Calculations on GaP (F-43m) with Si on 6.25% of the Ga sites (1.5×10²¹ cm⁻³) (periodic array of neutral dopants, at the undoped r2SCAN lattice, no spin-orbit coupling) with TASK on r²SCAN geometries (remark: not checked against measurements) yield a Fermi level position above the conduction band edge of the undoped host in the rigid-band approximation (RBA) at the same electron count of 0.314 eV and a rigid-band density of states at the Fermi level of the undoped host at the same electron concentration of 9.7e+21 per eV per cm³.
Calculations on GaAlAs2 (P-4m2) with S on 3.12% of the As sites (6.8×10²⁰ cm⁻³) (ordered alloy, periodic array of neutral dopants, at the undoped r2SCAN lattice, no spin-orbit coupling) with TASK on r²SCAN geometries (remark: not checked against measurements; the sampled k-points may miss some valleys) yield a Fermi level relative to the conduction band minimum of 0.463 eV.
Calculations on α-Ga2O3 (R-3c) with 1.04 at.% of the O sublattice occupied by Cl (6.5×10^20 cm^-3) (without spin-orbit coupling, periodic arrangement of neutral dopant atoms, undoped bulk r2SCAN cell dimensions) with LAK on r²SCAN geometries (remark: not checked against measurements) yield an ε_F − ε_c for the undoped host with a jellium background at matched electron concentration of 0.865 eV.
Calculations on cubic ZnS (F-43m) with Br on 1.56% of the S sites (4.0×10²⁰ cm⁻³) (periodic array of neutral dopants, at the undoped r2SCAN lattice, no spin-orbit coupling) with TASK on r²SCAN geometries (remark: not checked against measurements) yield a Fermi level position above the conduction band edge of the undoped host in the rigid-band approximation (RBA) at the same electron count of 0.638 eV and a rigid-band density of states at the Fermi level of the undoped host at the same electron concentration of 1.2e+21 per eV per cm³.
With HSE06 on r²SCAN geometries, we obtain for hexagonal wurtzite-phase CdSe, space group P6₃mc (No. 186), with Al on 6.25% of the Cd sites (1.1×10^21 cm^-3) (periodically repeated neutral impurity, at the pure host's r2SCAN+rVV10 lattice constants, SOC not included) (remark: not checked against measurements) a Fermi level position above the conduction band edge of the undoped host in the rigid-band approximation (RBA) at the same electron count of 1.535 eV and a rigid-band density of states at the Fermi level of the undoped host at the same electron concentration of 2e+21 per eV per cm³.
Calculations on InAlP2 (P-4m2) with Si on 3.12% of the Al sites (3.4×10²⁰ cm⁻³) (ordered alloy, periodic array of neutral dopants, at the undoped r2SCAN lattice, no spin-orbit coupling) with DFT (r2SCAN) (remark: not checked against measurements; the sampled k-points may miss some valleys) yield an ε_F − ε_c for the undoped host with a jellium background at matched electron concentration of 0.182 eV.
With HSE06 on r²SCAN geometries, we obtain for wurtzite CdS (P63mc) with I on 6.25% of the S sites (1.2×10²¹ cm⁻³) (periodic array of neutral dopants, at the undoped r2SCAN+rVV10 lattice, no spin-orbit coupling) (remark: not checked against measurements) a Fermi level position above the conduction band edge of the undoped host in the rigid-band approximation (RBA) at the same electron count of 1.377 eV and a rigid-band density of states at the Fermi level of the undoped host at the same electron concentration of 2.2e+21 per eV per cm³.
Calculations on Te-doped GaSb (F-43m, 2.7×10²⁰ cm⁻³, 1.56% of Sb sites substituted) (periodically repeated neutral impurity, at the pure host's r2SCAN+rVV10 lattice constants, SOC not included) with DFT (r2SCAN) (remark: not checked against measurements; the sampled k-points may miss some valleys) yield an ε_F − ε_c for the undoped host with a jellium background at matched electron concentration of 0.422 eV.
With HSE06 on r²SCAN geometries, we obtain for MgZnO2 (Pmc21) with 6.25% of the Mg sites occupied by Ce (1.3×10²¹ cm⁻³) (ordered-alloy model without spin-orbit coupling, periodic arrangement of neutral dopant atoms, undoped bulk r2SCAN cell dimensions) (remark: not checked against measurements) an ε_F − ε_c for the undoped host with a jellium background at matched electron concentration of 1.144 eV.
Calculations on InGaZnO4 (R3m) with Sb on 11.1% of the Zn sites (1.4×10²¹ cm⁻³) (crystal with Ga and Zn in separate layers, periodic array of neutral dopants, at the undoped r2SCAN lattice, site symmetry m, no spin-orbit coupling) with DFT (r2SCAN) (remark: not checked against measurements; another form is close in energy, and other methods may prefer it) yield an ε_F − ε_c for the undoped host with a jellium background at matched electron concentration of 1.344 eV.
With HSE06 on r²SCAN geometries, we obtain for MgZnO2 (Pmc21) with 12.5% of the Mg sites occupied by In (2.6×10²¹ cm⁻³) (ordered-alloy model without spin-orbit coupling, periodic arrangement of neutral dopant atoms, undoped bulk r2SCAN cell dimensions) (remark: not checked against measurements) a Fermi level position above the conduction band edge of the undoped host in the rigid-band approximation (RBA) at the same electron count of 1.589 eV and a rigid-band density of states at the Fermi level of the undoped host at the same electron concentration of 3.3e+21 per eV per cm³.
Calculations on Zn2SnO4 (P4122), with 12.5% of Sn replaced by Ta (1.5 × 10^21 cm^-3) (without spin-orbit coupling, periodic arrangement of neutral dopant atoms, undoped bulk r2SCAN cell dimensions) with TASK on r²SCAN geometries (remark: not checked against measurements) yield a Fermi level position above the conduction band edge of the undoped host in the rigid-band approximation (RBA) at the same electron count of 1.286 eV and a rigid-band density of states at the Fermi level of the undoped host at the same electron concentration of 2.3e+21 per eV per cm³.
Calculations on α-Ga2O3 (R-3c) with Sn on 3.12% of the Ga sites (1.3×10²¹ cm⁻³) (periodic array of neutral dopants, at the undoped r2SCAN lattice, no spin-orbit coupling) with LAK on r²SCAN geometries (remark: not checked against measurements) yield a Fermi level position above the conduction band edge of the undoped host in the rigid-band approximation (RBA) at the same electron count of 1.258 eV and a rigid-band density of states at the Fermi level of the undoped host at the same electron concentration of 2e+21 per eV per cm³.
Calculations on 2H-WSe2 (P63/mmc) with Cl on 6.25% of the Se sites (2.0×10²¹ cm⁻³) (bulk layered crystal, periodic array of neutral dopants, at the undoped r2SCAN+rVV10 lattice, no spin-orbit coupling) with HSE06 on r²SCAN+rVV10 geometries (remark: not checked against measurements; the sampled k-points may miss some valleys) yield an ε_F − ε_c for the undoped host with a jellium background at matched electron concentration of 0.314 eV.
With DFT (r2SCAN), we obtain for I-doped InGaZnO4 (R3m, 2.78% of O sites substituted, 1.4×10²¹ cm⁻³) (Ga and Zn on distinct layers, neutral supercell dopants, site coordinated by 1 Ga + 3 Zn, host r2SCAN lattice constants, SOC neglected) (remark: not checked against measurements) a Fermi level position above the conduction band edge of the undoped host in the rigid-band approximation (RBA) at the same electron count of 1.338 eV and a rigid-band density of states at the Fermi level of the undoped host at the same electron concentration of 2.1e+21 per eV per cm³.
Calculations on hexagonal InN (P63mc) in which Sn substitutes for 2.78% of the In (dopant concentration 8.9×10²⁰ cm⁻³) (without spin-orbit coupling, periodic arrangement of neutral dopant atoms, undoped bulk r2SCAN cell dimensions) with DFT (r2SCAN) (remark: not checked against measurements) yield an ε_F − ε_c for the undoped host with a jellium background at matched electron concentration of 1.585 eV.
Calculations on wurtzite CdSe (P63mc) with In on 1.39% of the Cd sites (2.4×10²⁰ cm⁻³) (periodic array of neutral dopants, at the undoped r2SCAN+rVV10 lattice, no spin-orbit coupling) with DFT (r2SCAN) (remark: not checked against measurements) yield a Fermi level position above the conduction band edge of the undoped host in the rigid-band approximation (RBA) at the same electron count of 0.813 eV and a rigid-band density of states at the Fermi level of the undoped host at the same electron concentration of 6.7e+20 per eV per cm³.
Calculations on R3m InGaZnO4 with B substituted for 6.25% of the Zn atoms (7.7×10²⁰ cm⁻³) (crystalline, Ga and Zn in distinct layers, ordered neutral dopants, lattice constants fixed at pristine r2SCAN values, dopant site symmetry m, SOC neglected) with DFT (r2SCAN) (remark: not checked against measurements; another form is close in energy, and other methods may prefer it) yield a Fermi level relative to the conduction band minimum of 0.994 eV.
With TASK on r²SCAN geometries, we obtain for R3m InGaZnO4 with W substituted for 4% of the Ga atoms (4.9×10²⁰ cm⁻³) (Ga and Zn in separate layers, periodic neutral dopants, undoped r2SCAN lattice, site symmetry 3m, no SOC) (remark: not checked against measurements; another form is close in energy, and other methods may prefer it) an ε_F − ε_c for the undoped host with a jellium background at matched electron concentration of 0.718 eV.
Calculations on In2O3 (Ia-3) with Se on 6.25% of the In sites (1.9×10²¹ cm⁻³) (periodic array of neutral dopants, site beside 6 O, at the undoped r2SCAN lattice, site symmetry 1, no spin-orbit coupling) with DFT (r2SCAN) (remark: not checked against measurements; another form is close in energy, and other methods may prefer it) yield a Fermi level position above the conduction band edge of the undoped host in the rigid-band approximation (RBA) at the same electron count of 1.691 eV and a rigid-band density of states at the Fermi level of the undoped host at the same electron concentration of 2.4e+21 per eV per cm³.
Calculations on BAs:S (F-43m, [S] = 2.3×10²¹ cm⁻³, 6.25% of the As sublattice) (without spin-orbit coupling, periodic arrangement of neutral dopant atoms, undoped bulk r2SCAN cell dimensions) with LAK on r²SCAN geometries (remark: not checked against measurements; the Fermi level is uncertain) yield a Fermi level relative to the conduction band minimum of 0.408 eV.
With HSE06 on r²SCAN geometries, we obtain for BP (F-43m) with Te on 3.12% of the P sites (1.3×10²¹ cm⁻³) (periodic array of neutral dopants, at the undoped r2SCAN lattice, no spin-orbit coupling) (remark: not checked against measurements) a Fermi level relative to the conduction band minimum of 0.307 eV.
With TASK on r²SCAN geometries, we obtain for R3m InGaZnO4 with Sb substituted for 4% of the Zn atoms (4.9×10²⁰ cm⁻³) (crystalline, Ga and Zn in distinct layers, ordered neutral dopants, lattice constants fixed at pristine r2SCAN values, dopant site symmetry m, SOC neglected) (remark: not checked against measurements) a Fermi level relative to the conduction band minimum of 0.610 eV.
Calculations on Zn2SnO4 (P4122), with 6.25% of Zn replaced by W (1.5 × 10^21 cm^-3) (neutral dopants periodically arranged on sites of symmetry 2 with 6-fold oxygen coordination, undoped lattice constants from r2SCAN, SOC omitted) with LAK on r²SCAN geometries (remark: not checked against measurements) yield a Fermi level position above the conduction band edge of the undoped host in the rigid-band approximation (RBA) at the same electron count of 1.361 eV and a rigid-band density of states at the Fermi level of the undoped host at the same electron concentration of 2.2e+21 per eV per cm³.
With HSE06 on r²SCAN geometries, we obtain for Re-substituted In2O3 (Ia-3, 3.12% of In atoms replaced, dopant density 9.5×10²⁰ cm⁻³) (neutral dopants periodically arranged on sites of symmetry -3 with 6-fold oxygen coordination, undoped lattice constants from r2SCAN, SOC omitted) (remark: not checked against measurements) a Fermi level relative to the conduction band minimum of 1.192 eV.
With TASK on r²SCAN geometries, we obtain for SnO2:I (P42/mnm, 3.12% of the O sublattice, [I] = 1.7×10²¹ cm⁻³) (neutral-dopant supercell, cell held at the pristine r2SCAN lattice, mirror-only site symmetry, spin-orbit coupling omitted) (remark: not checked against measurements; the host is distorted throughout the cell; another form is close in energy, and other methods may prefer it; the Fermi level is uncertain) a Fermi level relative to the conduction band minimum of 1.421 eV.
With HSE06 on r²SCAN geometries, we obtain for MgZnO2 (Pmc21) with 6.25% of the Zn sites occupied by Ce (1.3×10²¹ cm⁻³) (ordered-alloy model without spin-orbit coupling, periodic arrangement of neutral dopant atoms, undoped bulk r2SCAN cell dimensions) (remark: not checked against measurements) a Fermi level relative to the conduction band minimum of 1.097 eV.
With DFT (r2SCAN), we obtain for monoclinic β-Ga2O3 (C2/m) with 1.67% of the Ga atoms replaced by Ce (6.3×10²⁰ cm⁻³) (neutral dopant in a periodic supercell, site coordinated by 6 O, undoped r2SCAN lattice parameters, without SOC) (remark: not checked against measurements; dopant states pin the Fermi level, so the carrier count is an estimate) a Fermi level position above the conduction band edge of the undoped host in the rigid-band approximation (RBA) at the same electron count of 0.402 eV and a rigid-band density of states at the Fermi level of the undoped host at the same electron concentration of 7.4e+20 per eV per cm³.
With DFT (r2SCAN), we obtain for MgZnO2 (Pmc21) with W on 3.12% of the Mg sites (6.6×10²⁰ cm⁻³) (ordered alloy, periodic array of neutral dopants, at the undoped r2SCAN lattice, site symmetry m, no spin-orbit coupling) (remark: not checked against measurements; another form is close in energy, and other methods may prefer it) an ε_F − ε_c for the undoped host with a jellium background at matched electron concentration of 0.754 eV.
With LAK on r²SCAN geometries, we obtain for AlP (F-43m) with Si on 6.25% of the Al sites (1.5×10²¹ cm⁻³) (periodic array of neutral dopants, at the undoped r2SCAN lattice, no spin-orbit coupling) (remark: not checked against measurements) a Fermi level position above the conduction band edge of the undoped host in the rigid-band approximation (RBA) at the same electron count of 0.477 eV and a rigid-band density of states at the Fermi level of the undoped host at the same electron concentration of 5.8e+21 per eV per cm³.
Calculations on hexagonal ZnO (P63mc) in which As substitutes for 1.39% of the Zn (dopant concentration 5.9×10²⁰ cm⁻³) (neutral-dopant supercell, cell held at the pristine r2SCAN lattice, mirror-only site symmetry, spin-orbit coupling omitted) with LAK on r²SCAN geometries (remark: not checked against measurements; another form is close in energy, and other methods may prefer it) yield an ε_F − ε_c for the undoped host with a jellium background at matched electron concentration of 0.836 eV.
With TASK on r²SCAN geometries, we obtain for α-Ga2O3 (R-3c) with 1.56 at.% of the Ga sublattice occupied by Zr (6.5×10^20 cm^-3) (without spin-orbit coupling, periodic arrangement of neutral dopant atoms, undoped bulk r2SCAN cell dimensions) (remark: not checked against measurements) an ε_F − ε_c for the undoped host with a jellium background at matched electron concentration of 0.825 eV.